Calculated properties

HSE06 predicts that the niobium–vacancy complex (Nb_Zr–V_Zr) in monoclinic zirconium(IV) oxide in #14 has a metastable (−/2−) double acceptor level above the valence band of 1.84 eV, a metastable (−/2−) double acceptor level below the conduction band of 3.37 eV, a metastable (2−/3−) triple acceptor level above the valence band of 1.46 eV and a metastable (2−/3−) triple acceptor level below the conduction band of 3.75 eV.
r²SCAN gives the (010) monoclinic Ba2ZnO3 surface in #15 (top layer half a plane of Zn4O2, then Ba2O3, from the bulk band edges) a valence band maximum below the vacuum level of 4.24 eV.
DD-RSH-CAM predicts that Ta on Mg's site in MgZn7Se8 in F-43m has a (3+/2+) triple donor level above the valence band of 0.46 eV, a (3+/2+) triple donor level below the conduction band of 2.71 eV, a (2+/+) double donor level above the valence band of 1.07 eV and a (2+/+) double donor level below the conduction band of 2.10 eV.
r²SCAN+rVV10 with HSE06 band edges gives Tm on In's site in In3AsSe6 in P-1 (site 2i at 0.35 0.64 0.64, in the growth that favours it most) a formation energy (EF = Eg/2) of 0.31 eV.
r²SCAN with HSE06 band edges predicts that Be on B's site in RbNa2BO3 in Pmmn (remark: further charges may be stable) has an emission FWHM at 300 K for electron capture in charge state 0 of 0.74 eV.
HSE06 gives a (0001) slab of rhombohedral Sc2O3 (scandium sesquioxide) in #167 (top layer Sc, then 3 O, from the bulk band edges) an EA of -0.48 eV.
r²SCAN with HSE06 band edges predicts that an interstitial hydrogen atom in tetragonal CuMg2GaS4 in #121 (at the chemical potential limit most favorable to the defect) has a defect formation energy at the valence band maximum (q = +1) of 0.61 eV, a defect formation energy at the valence band maximum (q = 0) of 2.15 eV and a defect formation energy at the valence band maximum (q = -1) of 3.74 eV.
r²SCAN gives the (11-20) hexagonal Zr6PtSb2 surface in #189 (top layer Zr, then 2 Zr) a WF of 3.77 eV.
r²SCAN+rVV10 with HSE06 band edges gives a lithium substitutional on zinc in cubic Mg3ZnSe4 in #215 (remark: further charges may be stable) an emission FWHM at 300 K for electron capture in charge state 0 of 0.48 eV.
r²SCAN with HSE06 band edges gives an aluminum substitutional on magnesium in orthorhombic MgSiAsP in #24 a (+/0) donor level above the valence band of 1.85 eV and a (+/0) donor level below the conduction band of 0.04 eV.
r²SCAN predicts that an electron trapped by its own lattice distortion in orthorhombic BaCaO2 in #62 (remark: no self-trapped carrier was found) has a self-trapping energy of 0.00 eV.
r²SCAN gives the (10-12) trigonal AgZnScF6 surface in #163 (top layer 2 F, then 2 F and ZnSc, from the bulk band edges) a valence band maximum below the vacuum level of 6.93 eV.
r²SCAN predicts that the (110) cubic Tm3Ni6Al2 surface in #229 (top layer Tm2Ni2Al2, then 2 Tm) has a WF of 3.85 eV.
HSE06 predicts that the silicon–tin complex (Si_As–Sn_Ga) in GaAs (gallium monoarsenide) has an E_bind for Fermi level at the valence band maximum (positive if bound) of 0.54 eV, an E_bind for Fermi level in the middle of the gap (positive if bound) of 0.54 eV, an E_bind for Fermi level at the conduction band minimum (positive if bound) of 0.54 eV and an E_bind for neutral defects (positive if bound) of 1.89 eV.
DD-RSH-CAM predicts that a phosphorus vacancy in monoclinic In3AsP2 in #9 (4a position with (x, y, z) = (0.38, 0.42, 0.13)) (remark: further charges may be stable) has a (3+/+) transition level above the valence band of 0.10 eV, a (3+/+) transition level below the conduction band of 1.02 eV, a (+/−) transition level above the valence band of 0.89 eV and a (+/−) transition level below the conduction band of 0.23 eV.
r²SCAN+rVV10 with HSE06 band edges gives an interstitial gold atom in InP (indium monophosphide) (at the chemical potential limit most favorable to the defect) a formation energy (EF = Eg/2) of 1.77 eV.
HSE06 predicts that interstitial silicon diffusion in bixbyite diindium trioxide (charge state +4) has a migration barrier for 3D percolation of 2.52 eV.
r²SCAN with HSE06 band edges gives a phosphorus vacancy in monoclinic Sr3Al2P4 in #15 (8f (0.16, 0.08, 0.58)) a (3+/2+) triple donor level above the valence band of 0.26 eV, a (3+/2+) triple donor level below the conduction band of 1.72 eV, a (2+/+) double donor level above the valence band of 0.49 eV, a (2+/+) double donor level below the conduction band of 1.49 eV, a (+/0) donor level above the valence band of 1.48 eV and a (+/0) donor level below the conduction band of 0.49 eV.
r²SCAN gives the (100) alpha-tin(II) tungstate surface (top layer 2 O, then 2 O and W, from the bulk band edges) an EA of 4.39 eV.
r²SCAN with HSE06 band edges gives a fluorine substitutional on oxygen in rhombohedral perovskite BiAlO3 (remark: further charges may be stable) a (+/0) donor level above the valence band of 4.01 eV and a (+/0) donor level below the conduction band of 0.13 eV.
r²SCAN+rVV10 predicts that the (1110) tetragonal Ge5Te4Se surface in #139 (top layer Ge5Te4Se, then Ge5Te4Se) has a scalar surface stress ½ Tr f (positive if tensile) of 0.8 N/m.
r²SCAN predicts that an electron trapped by its own lattice distortion in brannerite-type cadmium metavanadate has a self-trapping energy of 0.32 eV, a level position below the CBM of 0.90 eV, a lattice deformation energy of 0.58 eV and a hopping barrier of 0.11 eV.
r²SCAN predicts that the (11-20) rhombohedral Sc3AlO6 surface in #148 (top layer half a plane of Sc, then O) has a specific surface energy of 2.11 J/m².
r²SCAN gives the (100) monoclinic NiPd3Si4 surface in #11 (top layer Si, then Si and 4 Pd) a WF of 4.92 eV.